| compound | system | theory | remark | result |
|---|---|---|---|---|
| gaseous S(NEtMe)2 | name: bis(ethylmethylamido)sulfur | G0W0@ωB97X-D3(BJ)//ωB97X-D3(BJ) | - | ionization energy of occupied level 7, counted from the highest, degenerate levels grouped 13.3 eV; ionization energy of occupied level 8, counted from the highest, degenerate levels grouped 13.6 eV; ionization energy of occupied level 9, counted from the highest, degenerate levels grouped 13.9 eV; ionization energy of occupied level 10, counted from the highest, degenerate levels grouped 14.3 eV; ionization energy of occupied level 11, counted from the highest, degenerate levels grouped 14.6 eV; ionization energy of occupied level 12, counted from the highest, degenerate levels grouped 15.0 eV |
| gaseous AsMe2(iPr) | name: isopropyldimethylarsine | G0W0@ωB97X-D3(BJ)//ωB97X-D3(BJ) | - | ionization energy of occupied level 7, counted from the highest, degenerate levels grouped 14.5 eV; ionization energy of occupied level 8, counted from the highest, degenerate levels grouped 15.1 eV; ionization energy of occupied level 9, counted from the highest, degenerate levels grouped 15.5 eV; ionization energy of occupied level 10, counted from the highest, degenerate levels grouped 17.4 eV; ionization energy of occupied level 11, counted from the highest, degenerate levels grouped 19.5 eV |
| gaseous NHtBu | name: tert-butylaminyl radical | G0W0@ωB97X-D3(BJ)//ωB97X-D3(BJ) | not checked against measurements | ionization energy of occupied level 7, counted from the highest, degenerate levels grouped 14.3 eV; ionization energy of occupied level 8, counted from the highest, degenerate levels grouped 15.5 eV; ionization energy of occupied level 9, counted from the highest, degenerate levels grouped 16.2 eV; ionization energy of occupied level 10, counted from the highest, degenerate levels grouped 18.4 eV; ionization energy of occupied level 11, counted from the highest, degenerate levels grouped 22.6 eV; ionization energy of occupied level 12, counted from the highest, degenerate levels grouped 23.7 eV |
| gaseous OsF2 | name: osmium difluoride | G0W0@ωB97X-D3(BJ)//ωB97X-D3(BJ) | not checked against measurements | ionization energy of occupied level 7, counted from the highest, degenerate levels grouped 14.8 eV; ionization energy of occupied level 8, counted from the highest, degenerate levels grouped 14.9 eV; ionization energy of occupied level 9, counted from the highest, degenerate levels grouped 16.0 eV; ionization energy of occupied level 10, counted from the highest, degenerate levels grouped 16.8 eV; ionization energy of occupied level 11, counted from the highest, degenerate levels grouped 17.3 eV; ionization energy of occupied level 12, counted from the highest, degenerate levels grouped 35.7 eV |